Formula	System	Theory	Remark	Result
HBr-covered InP(110) (8.2 HBr/nm², initially bare)	reaction HBr(g) → HBr(surface, split or whole), 1.47 nm² cell	rev-vdW-DF2//r2SCAN+rVV10	r2SCAN+rVV10 missed its lab check on metals; a rebuilt layer, which a real surface needn't reach	average reaction energy from zero to this coverage -1.23 eV; mean reaction energy between 6.1 nm⁻² and this coverage -0.92 eV
Pt(111) + 1.2 O/nm² (adsorbed on the bare surface)	reaction H2O(g) → O(surface) + H2(g), 0.80 nm² cell	rev-vdW-DF2//r2SCAN+rVV10	r2SCAN+rVV10 missed its lab check; r2SCAN+rVV10's magnetism here may be an artefact	average reaction energy from zero to this coverage 1.12 eV
initially bare TiN(100), after adsorbing 2.8 O per nm²	reaction O(g) → O(surface), 0.71 nm² cell	RPBE//r2SCAN+rVV10	not checked against measurements; a rebuilt layer, which a real surface needn't reach	average reaction energy from zero to this coverage -5.65 eV
β-Si3N4(0001) with 6.0 OH and 6.0 NH per nm², after replacing 2.0 OH per nm² by Cl	reaction OH(surface) + HCl(g) → Cl(surface) + H2O(g), 1.50 nm² cell	HSE06//r2SCAN+rVV10	not checked against measurements; the starting surface has a lower form	average reaction energy from zero to this coverage 0.26 eV; mean reaction energy between 0.7 nm⁻² and this coverage 0.24 eV
2×1 dimer-reconstructed (100) face of Si0.5Ge0.5, with one Cl bonded to each dimer atom, once it has adsorbed 1.6 × 10¹⁴ O cm⁻²	reaction 1/2 O2(g) → O(surface), 1.23 nm² cell	rev-vdW-DF2//r2SCAN+rVV10	r2SCAN+rVV10 missed its lab check on metals; a rebuilt layer, which a real surface needn't reach; one random arrangement of the alloy	average reaction energy from zero to this coverage -3.51 eV; mean reaction energy between 0.8 nm⁻² and this coverage -3.52 eV
Cu(111) + 1.5 N/nm² (adsorbed on the bare surface)	reaction NH3(g) → N(surface) + 3/2 H2(g), 0.66 nm² cell	r2SCAN+rVV10	this method missed its lab check	average reaction energy from zero to this coverage 2.21 eV
restructured amorphous Al2O3 bearing OH groups, of which 5.4 per nm² have been replaced with fluorine	reaction OH(surface) + 1/2 F2(g) → F(surface) + 1/2 O2(g) + 1/2 H2(g), 1.11 nm² cell	r2SCAN+rVV10	not checked against measurements; a rebuilt layer, which a real surface needn't reach; one patch of a glass that a learned potential made	average reaction energy from zero to this coverage -0.76 eV
rearranged form of bare β-Ga2O3(010), after replacing 0.7 O per nm² by S	reaction O(surface) + 1/2 S2(g) → S(surface) + 1/2 O2(g), 1.37 nm² cell	HSE06//r2SCAN+rVV10	not checked against measurements	average reaction energy from zero to this coverage 0.30 eV
rearranged form of bare monoclinic HfO2(001), after replacing 5.7 O per nm² by 2 Br each	reaction O(surface) + Br2(g) → 2 Br(surface) + 1/2 O2(g), 1.05 nm² cell	r2SCAN+rVV10	not checked against measurements; a rebuilt layer, which a real surface needn't reach	average reaction energy from zero to this coverage 0.18 eV
GaN(0001), with OH on three in four of the top Ga atoms and H2O on the rest, after replacing 8.6 OH per nm² by F	reaction OH(surface) + 1/2 F2(g) → F(surface) + 1/2 O2(g) + 1/2 H2(g), 1.05 nm² cell	rev-vdW-DF2//r2SCAN+rVV10	not checked against measurements; the polar slab has an unscreened field; the starting surface has a lower form	average reaction energy from zero to this coverage -0.46 eV
F-substituted, initially bare wurtzite ZnO(10-10) (8.9 O nm⁻² removed, 2 F added per O removed)	reaction O(surface) + 2 HF(g) → 2 F(surface) + H2O(g), 1.34 nm² cell	r2SCAN+rVV10	not checked against measurements	average reaction energy from zero to this coverage -1.59 eV; mean reaction energy between 6.0 nm⁻² and this coverage -1.29 eV
initially bare bixbyite In2O3(111), after adsorbing 10.1 HBr per nm²	reaction HBr(g) → HBr(surface, split or whole), 1.78 nm² cell	r2SCAN+rVV10	not checked against measurements; a rebuilt layer, which a real surface needn't reach	average reaction energy from zero to this coverage -1.52 eV; mean reaction energy between 6.8 nm⁻² and this coverage -0.85 eV
Si(111):H (one H atop each top-layer Si atom) at an added H coverage of 6.9 per nm²	reaction 1/2 H2(g) → H(surface), 1.15 nm² cell	HSE06//r2SCAN+rVV10	r2SCAN+rVV10 missed its lab check on metals; a rebuilt layer, which a real surface needn't reach	average reaction energy from zero to this coverage 0.14 eV; mean reaction energy between 5.2 nm⁻² and this coverage 0.25 eV
Mo(100) + 7.6 S/nm² (adsorbed on the bare surface)	reaction S(g) → S(surface), 0.79 nm² cell	r2SCAN+rVV10	this method missed its lab check; r2SCAN+rVV10's magnetism here may be an artefact	average reaction energy from zero to this coverage -6.34 eV
initially bare amorphous InGaZnO4, after replacing 0.9 O per nm² by 2 Br each	reaction O(surface) + 2 HBr(g) → 2 Br(surface) + H2O(g), 1.16 nm² cell	HSE06//r2SCAN+rVV10	not checked against measurements; one patch of a glass that a learned potential made	average reaction energy from zero to this coverage -3.17 eV
rearranged form of fluorinated rutile TiO2(110), with terminal F and bridging F, after replacing 3.5 O per nm² by 2 F each	reaction O(surface) + F2(g) → 2 F(surface) + 1/2 O2(g), 1.15 nm² cell	rev-vdW-DF2//r2SCAN+rVV10	not checked against measurements; a rebuilt layer, which a real surface needn't reach; sensitive to the slab's thickness	average reaction energy from zero to this coverage -3.79 eV
m-ZrO2(-111), clean before modification, with 0.8 O nm⁻² converted to 2 Br each	reaction O(surface) + Br2(g) → 2 Br(surface) + 1/2 O2(g), 1.33 nm² cell	r2SCAN+rVV10	not checked against measurements	average reaction energy from zero to this coverage -1.10 eV
Ni(100) + 16.7 N/nm² (adsorbed on the bare surface)	reaction N(g) → N(surface), 0.96 nm² cell	RPBE//r2SCAN+rVV10	r2SCAN+rVV10 missed its lab check; a rebuilt layer, which a real surface needn't reach; its electronic state is in doubt	average reaction energy from zero to this coverage -4.89 eV
initially bare Ru(0001), after adsorbing 4.0 S per nm²	reaction H2S(g) → S(surface) + H2(g), 0.76 nm² cell	r2SCAN+rVV10	this method missed its lab check	average reaction energy from zero to this coverage -2.86 eV
AlN(10-10), with one F on each top Al and one H on each top N, after replacing 2.2 N per nm² by 3 F each	reaction N(surface) + 3/2 F2(g) → 3 F(surface) + 1/2 N2(g), 0.93 nm² cell	RPBE//r2SCAN+rVV10	not checked against measurements; a rebuilt layer, which a real surface needn't reach	average reaction energy from zero to this coverage -8.99 eV
initially bare Ge(100), with buckled dimers (p(2×2)), after adsorbing 4.7 HCl per nm²	reaction HCl(g) → HCl(surface, split or whole), 1.28 nm² cell	r2SCAN+rVV10	this method missed its lab check on metals; a rebuilt layer, which a real surface needn't reach	average reaction energy from zero to this coverage -1.50 eV; mean reaction energy between 3.1 nm⁻² and this coverage -0.50 eV
Al(100) + 12.6 F/nm² (adsorbed on the bare surface)	reaction HF(g) → F(surface) + 1/2 H2(g), 1.27 nm² cell	r2SCAN+rVV10	this method missed its lab check; a rebuilt layer, which a real surface needn't reach	average reaction energy from zero to this coverage -2.07 eV
S-adsorbed NiAl(110) (θ = 1.1 S/nm², initially adsorbate-free surface)	reaction H2S(g) → S(surface) + H2(g), 0.92 nm² cell	rev-vdW-DF2//r2SCAN+rVV10	r2SCAN+rVV10 missed its lab check	average reaction energy from zero to this coverage -1.70 eV
rearranged form of α-cristobalite SiO2(101) with NH2, after replacing 1.2 NH2 per nm² by Cl	reaction NH2(surface) + 1/2 Cl2(g) → Cl(surface) + 1/2 N2(g) + H2(g), 1.63 nm² cell	rev-vdW-DF2//r2SCAN+rVV10	not checked against measurements; the surface is metastable, as it has a lower form	average reaction energy from zero to this coverage -0.30 eV
hydroxylated rutile SnO2(110), with 4.7 terminal OH and 4.7 bridging OH per nm², after replacing 2.3 OH per nm² by F	reaction OH(surface) + 1/2 F2(g) → F(surface) + 1/2 O2(g) + 1/2 H2(g), 1.29 nm² cell	RPBE//r2SCAN+rVV10	not checked against measurements; sensitive to the slab's thickness	average reaction energy from zero to this coverage -0.65 eV
F-adsorbed RuAl(110) (θ = 12.0 F/nm², initially adsorbate-free surface)	reaction 1/2 F2(g) → F(surface), 1.00 nm² cell	r2SCAN+rVV10	this method missed its lab check; a rebuilt layer, which a real surface needn't reach; r2SCAN+rVV10's magnetism here may be an artefact	average reaction energy from zero to this coverage -4.31 eV; mean reaction energy between 8.0 nm⁻² and this coverage -4.43 eV
rearranged OH-bearing amorphous Ta2O5 surface at an adsorbed HF coverage of 3.1 nm⁻²	reaction HF(g) → HF(surface, split or whole), 1.27 nm² cell	r2SCAN+rVV10	not checked against measurements; one patch of a glass that a learned potential made	average reaction energy from zero to this coverage -1.45 eV; mean reaction energy between 1.6 nm⁻² and this coverage -1.45 eV
monolayer MoS2 + 1.4 H/nm² adsorbed	reaction H(g) → H(surface), 1.40 nm² cell	rev-vdW-DF2//r2SCAN+rVV10	not checked against measurements	average reaction energy from zero to this coverage -0.96 eV